Calculated properties

Within SevenNet-l3i5+D3(BJ) (machine-learned potential), a neutral hydrogen interstitial defect (H_i) in ordered Sn0.25Ge0.75 (P3m1, No. 156) (Ge-rich environment, 32 atoms per supercell) is found to have a formation energy of 0.74 eV.

Ga2AlP2As (P3m1, No. 156) was studied in SevenNet-0 (machine-learned potential) (remark: without LO-TO splitting), where its highest zone-center phonon frequency equals 392 cm-1.

Lanthanum incorporated on the scandium sublattice (La_Sc) in ScAgP2S6 (P-31c, No. 163) (1/4 substitution) was studied in PBEsol (remark: doubtful: it includes the strain energy of another functional's geometry), where its substitution energy equals 0.14 eV.

The (010) surface of MgZnO2 (Cmmm) (3.9 Å film) was studied in SevenNet-l3i5+D3(BJ) (machine-learned potential), where its surface energy equals 3.25 J/m2.